Simulation summary

r²SCAN+rVV10 gives a free-standing (111) film of 6 cation layers cut from polar orthorhombic (Pca21) HfO2 (polar axis c, with 1 × (OH⁻ added on the positive face and H⁺ added on the negative face), doped with 1 Si for Hf per 45 Å² cell, dopants in the middle layers) (remark: not checked against measurements; sensitive to the arrangement of H; the k-mesh can miss a band edge) an ionisation energy (polarization's positive face) of 6.53 eV, an ionisation energy (polarization's negative face) of 5.63 eV, an electron affinity (polarization's positive face) of 2.40 eV, an electron affinity (polarization's negative face) of 1.50 eV and a calculated band gap (counting any surface states) of 4.1 eV.
r2SCAN gives an oxygen vacancy (V_O) in the vicinity of the β-Ga2O3(-201)/amorphous SiO2 interface (1.7 Å into the β-Ga2O3 from interface 2, at a site bonded to 3 Ga) (remark: one site in one model; a nearby site is lower; a lower state of another sort isn't counted; includes a wider rearrangement of the stack; not converged with the cell's size; the same calculation in HSE06 missed its lab check) an effective correlation energy U (charge +1) of -0.08 eV.
HSE06 gives a germanium dopant on a lanthanum site in hexagonal lanthanum oxide [P-3m1] (net spin 0 μB at charge +1 and 1 μB at charge 0) (remark: one charge is never the lowest (negative U); from an extrapolated curve; such barriers missed their lab check, and real ones can be far lower) a classical capture barrier from the configuration-coordinate curves (electron capture at charge +1) of 0.03 eV and a Marcus capture barrier (electron capture at charge +1) of 0.05 eV.
optB88-vdW//rev-vdW-DF2 predicts that the reaction Ir(hfac)(CO)2(g) + 8 O3(g) + 5/2 H2(g) → Ir(s) + 5 CO2(g) + 2 CO(g) + 8 O2(g) + 6 HF(g) (hfac: hexafluoroacetylacetonate) (remark: this method missed its lab check, putting depositions too far uphill) has an electronic reaction energy of -28.98 eV, a reaction free energy with each gas at 1 bar (200 °C) of -35.60 eV, a reaction free energy with each gas at 1 bar (300 °C) of -37.02 eV and a reaction free energy with each gas at 1 bar (400 °C) of -38.42 eV.